First-principles data

We ran r2SCAN on an Ag dopant on a Hf site (Ag_Hf) in monoclinic hafnium(IV) oxide (P2₁/c, monoclinic) (lowest-energy configuration for each charge state) (remark: not checked against measurements) and found that its (2-/3-) charge transition level above the VBM is 2.37 eV, its shift per unit pressure of the (-2/-3) defect level measured from the valence band edge, ET − EV is 37 meV/GPa and its pressure coefficient of EC − ε(-2/-3) is -31 meV/GPa.
When an Al interstitial (Alᵢ) in 2H-molybdenum(IV) selenide is calculated with G0W0@r²SCAN + r²SCAN+rVV10 relaxation energies (remark: a lower state may be missing; not converged with the cell's size; not checked against measurements), the (2+/1+) charge transition level above the VBM is 0.18 eV.
We ran DD-r²SCAN on Li on Zr's site in monoclinic ZrO2 (P21/c) (net spin 0 μB at charge -1 and 1 μB at charge -2) (remark: one charge is never the lowest (negative U)) and found that its (1-/2-) charge transition level above the VBM is 2.26 eV and its (1-/2-) charge transition level below the CBM is 3.75 eV.
When an Er dopant on a Sb site (Er_Sb) in antimonselite (diantimony triselenide) (at the 4c position, 6 × Se at ⟨d⟩ = 2.95 Å) is calculated with r²SCAN+rVV10 with HSE06 band edges (remark: the carriers may be the host's own; a charge may not be stable; 4f levels left out), the (2+/0) charge transition level above the VBM is 0.27 eV, the (2+/0) charge transition level below the CBM is 1.14 eV, the (0/2-) charge transition level above the VBM is 1.28 eV and the (0/2-) charge transition level below the CBM is 0.13 eV.
We ran r²SCAN with HSE06 band edges on a W dopant on an Al site (W_Al) in Al₇BN₈ (Cm, monoclinic) (ordered compound, not a random alloy, Wyckoff site 4b, 4 × N at d_avg = 1.90 Å) (remark: spin-orbit coupling matters here, and is left out; less sure for a partly filled d or f shell; an unsure finite-size correction; the host's gap may be too narrow) and found that its (3+/2+) charge transition level above the VBM is 2.26 eV and its (3+/2+) charge transition level below the CBM is 2.83 eV.
When F on O's site in alpha-Al2O3 (R-3c) (in its lowest form at each charge) is calculated with HSE06 (remark: not checked against measurements), the (1+/1-) charge transition level above the VBM is 7.54 eV, the shift per unit pressure of the (+1/-1) defect level measured from the valence band edge, ET − EV is 18 meV/GPa and the pressure coefficient of EC − ε(+1/-1) is 33 meV/GPa.
We ran DD-RSH-CAM on a Pt interstitial (Ptᵢ) in beta-trisilicon tetranitride (P6₃/m, hexagonal) (remark: a lower state may be missing; spin-orbit coupling matters here, and is left out; less sure for a partly filled d or f shell; this method missed its lab check) and found that its (2+/1+) charge transition level above the VBM is 1.51 eV, its (2+/1+) charge transition level below the CBM is 5.37 eV, its (1+/0) charge transition level above the VBM is 2.63 eV, its (1+/0) charge transition level below the CBM is 4.25 eV, its (0/2-) charge transition level above the VBM is 5.02 eV and its (0/2-) charge transition level below the CBM is 1.86 eV.
When a substitutional Tc dopant (Tc_Si) in elemental silicon (lowest-energy configuration for each charge state) is calculated with r2SCAN, the (0/1-) charge transition level above the VBM is 0.19 eV, the shift per unit pressure of the (0/-1) defect level measured from the valence band edge, ET − EV is -10 meV/GPa and the pressure coefficient of EC − ε(0/-1) is -7 meV/GPa. In the lab, Si (Fd-3m) shows a defect level below the conduction band of 0.07 eV (for Tc, acceptor).
When Co on Mg's site in MgO (Fm-3m) (in its lowest form at each charge) is calculated with r2SCAN (remark: the spin is unsure; a doubtful electronic state; not checked against measurements), the (1+/0) charge transition level above the VBM is 1.68 eV, the shift per unit pressure of the (+1/0) defect level measured from the valence band edge, ET − EV is 22 meV/GPa and the pressure coefficient of EC − ε(+1/0) is 39 meV/GPa.
We ran HSE06 on a Re dopant on a Ga site (Re_Ga) in indium gallium zinc oxide (P2/m, monoclinic) (cation-ordered cell, minimum-energy defect configuration for every charge state) (remark: not checked against measurements) and found that its (4+/3+) charge transition level above the VBM is 0.53 eV, its shift per unit pressure of the (+4/+3) defect level measured from the valence band edge, ET − EV is -48 meV/GPa and its pressure coefficient of EC − ε(+4/+3) is 71 meV/GPa.
When Tc on C's site in C (Fd-3m) (in its lowest form at each charge) is calculated with r2SCAN, the (0/1-) charge transition level above the VBM is 2.43 eV, the shift per unit pressure of the (0/-1) defect level measured from the valence band edge, ET − EV is 1 meV/GPa and the pressure coefficient of EC − ε(0/-1) is 4 meV/GPa.
When a Co interstitial (Coᵢ) in disilicon dinitride oxide (Cmc2₁, orthorhombic) is calculated with r²SCAN with HSE06 band edges (remark: a lower state may be missing; less sure for a partly filled d or f shell; a charge may not be stable; an unsure finite-size correction; the carriers may be the host's own; the host's gap may be too narrow), the (2-/3-) charge transition level above the VBM is 6.34 eV and the (2-/3-) charge transition level below the CBM is 0.27 eV.